According to DFT-PBEsol, HfSi<sub>2</sub>N<sub>4</sub> (space group R3m, #160) has a calculated band-gap energy of 2.36 eV. According to DFT-PBEsol, the (001) surface of iron trigallide (FeGa<sub>3</sub>) (space group P4<sub>2</sub>/mnm, #136) (thickness t = 6.5 Å) has a surface energy σ of 1.89 J/m2. Measurements on Te (P3121) find an electron affinity of 4.44 eV (298 K). At the HSE06+D3(BJ) level, the (0001) surface of trigonal Te (space group P3121) (6.0 Å film) shows a conduction band minimum below the vacuum level of 5.28 eV. According to DFT-HSE06, a neutral P vacancy (next to 1 Al, 2 Ga and 1 In) in InGaAlP3 (space group Cm) (under +1.6% of biaxial strain in the (100) plane (on the ordered crystal's own axes), 36-atom cell) (remark: doubtful) has a calculated widest band gap in the vicinity of the Fermi level of 1.483 eV, a total spin magnetic moment of the cell of 0.000 μB and a largest local magnetic moment (spin contribution) of 0.000 μB. Experimentally, SnO2 (P42/mnm) has an ionisation energy of 8.6 eV. At the PBE+D3 level, the (010) surface of tin(IV) oxide (SnO<sub>2</sub>) (space group Pbca, #61) (thickness t = 4.8 Å) shows an ionisation energy of 8.40 eV. At the PET-MAD-S 1.6 (machine-learned potential) level, the HfWO<sub>4</sub> (100) surface (space group Pmn2<sub>1</sub>, #31) (thickness t = 4.6 Å) shows a surface energy σ of 1.92 J/m2. At the DFT (LDA) level, a 2D sheet of MoSTe (space group R3m, #160) (1L) shows a formation energy from the elements of -0.60 eV per atom. At the DFT-HSE06 level, a 2D sheet of Ge<sub>3</sub>H (outermost H replaced by Cl) shows an ionisation energy of 6.32 eV.